NbNiP (Pnma), r2SCAN cell and atomic positions, with c > a > b
functional: r2SCAN+SOC
G/A (ballistic) across (111): 0.176 ×10¹⁵ S/m²